{"formula": "HfZrTiTe6", "sg": "P3m1", "case": "-1.5% biaxial strain in the (0001) plane", "xc": "PBE+D3(BJ)", "ε_⊥ (normal to the (0001) plane) [%]": 0.868}
{"formula": "ordered Sn0.25Ge0.75Br2", "sg": "P-6m2, no. 187", "case": "-3% biaxial strain in the (0001) plane", "xc": "rev-vdW-DF2", "ε_⊥ (normal to the (0001) plane) [%]": 0.648}
{"formula": "ordered Ba0.5Sr0.5TiO3", "sg": "R3m, no. 160", "case": "-1% biaxial strain in the (0001) plane", "xc": "PBEsol", "ε_⊥ (normal to the (0001) plane) [%]": 0.481}
{"formula": "γ-gallium selenide", "sg": "R3m, no. 160", "case": "-1.6% biaxial strain in the (0001) plane", "xc": "PBE+D3(BJ)", "ε_⊥ (normal to the (0001) plane) [%]": 1.012}
{"formula": "Ge2SbAsTe5", "sg": "P3m1, no. 156", "case": "+0.5% biaxial strain in the (0001) plane", "xc": "rev-vdW-DF2", "ε_⊥ (normal to the (0001) plane) [%]": -0.480}
{"formula": "ScInO3", "sg": "R32, no. 155", "case": "+1% biaxial strain in the (0001) plane", "xc": "r²SCAN", "ε_⊥ (normal to the (0001) plane) [%]": -0.980}
{"formula": "HfZrSnSe6", "sg": "P3m1, no. 156", "case": "-1% biaxial strain in the (0001) plane", "xc": "PBE+D3(BJ)", "ε_⊥ (normal to the (0001) plane) [%]": 0.503}
{"formula": "ordered Ga0.75Al0.25As0.25Sb0.75", "sg": "R3m, no. 160", "case": "+1.5% biaxial strain in the (0001) plane", "xc": "PBEsol", "ε_⊥ (normal to the (0001) plane) [%]": -0.744}
{"formula": "GeScSbTe4", "sg": "R3m, no. 160", "case": "-0.8% biaxial strain in the (0001) plane", "xc": "rev-vdW-DF2", "ε_⊥ (normal to the (0001) plane) [%]": 0.780}
{"formula": "ordered MoS0.25Se1.25Te0.5", "sg": "P3m1, no. 156", "case": "+1.6% biaxial strain in the (0001) plane", "xc": "PBE+D3(BJ)", "ε_⊥ (normal to the (0001) plane) [%]": -0.652}
{"formula": "ordered Sc0.6Al0.4N", "sg": "R-3m, no. 166", "case": "-4.5% biaxial strain in the (0001) plane", "xc": "PBEsol", "ε_⊥ (normal to the (0001) plane) [%]": 1.792}
{"formula": "Hf9W4S", "sg": "P63/mmc", "case": "+2% biaxial strain in the (0001) plane", "xc": "PBEsol", "ε_⊥ (normal to the (0001) plane) [%]": -1.569}